Simulation summary

## N2 O3 Ti3 [Cm], +1% equibiaxial strain in (010)
PBE results
m<sub>e</sub>*: 0.88 m_0

## Ba1 Hf4 O12 Pb1 Sr2 [I4/mmm], +0.5% equibiaxial strain in (001)
r2SCAN results
m<sub>e</sub>*: 0.81 m_0

## Br3 H3 Sc2 [R32]
vdW-DF-cx results
m<sub>e</sub>*: 0.83 m_0

## Ti5SiN8 [F-43m], +2% biaxial strain in the (001) plane
r2SCAN results
m<sub>e</sub>*: 0.32 m_0

## F4 K2 O1 Te1 [Cmcm]
PBEsol results
m<sub>e</sub>*: 1.39 m_0

## sodium manganese dioxide [P2/c], -0.8% equibiaxial strain in (010)
PBEsol results
m<sub>e</sub>*: 1.72 m_0

## orthorhombic magnesium germanium nitride, uniaxial ε_[010] = +3%, ε<sub>⊥</sub> = 0
PBE results
m<sub>e</sub>*: 0.23 m_0

## yttrium indium gallium oxide Y<sub>2</sub>InGaO<sub>6</sub> [P-6m2], +2% equibiaxial strain in (0001)
WC results
m<sub>e</sub>*: 0.38 m_0

## Mg1 S2 Se2 Zn3 [P3m1], P = 8 GPa
PBEsol results
m<sub>e</sub>*: 0.17 m_0

## Ge1 O6 Si2 [C222]
LDA results
m<sub>e</sub>*: 0.55 m_0

## O6 Si2 Ti1 [C2]
PBEsol results
remark: doubtful
m<sub>e</sub>*: 5.71 m_0

## 8H-zinc sulphide [P6<sub>3</sub>mc], -1.2% equibiaxial strain in (0001)
PBEsol results
m<sub>e</sub>*: 0.17 m_0
lab value: unstrained ZnS (hexagonal (C6v)): electron mass = 0.28 m_e (single crystal)

## C2 Ca1 K2 O6 [R-3m], -3% equibiaxial strain in (0001)
PBEsol+D3 results
m<sub>e</sub>*: 0.82 m_0

## Ba4PbZr5O15 [P4/mmm]
r2SCAN results
remark: doubtful
m<sub>e</sub>*: 0.58 m_0

## C2 Si9 Sn1 [P3], under biaxial strain of +2% in the (0001) plane, other dimensions fixed
GFN1-xTB (tight binding) results
remark: doubtful
m<sub>e</sub>*: 0.53 m_0

## tungsten molybdenum selenide W<sub>3</sub>MoSe<sub>8</sub> [Imm2], uniaxial strain ε = +1.5% along [001]
GFN1-xTB (tight binding) results
m<sub>e</sub>*: 0.88 m_0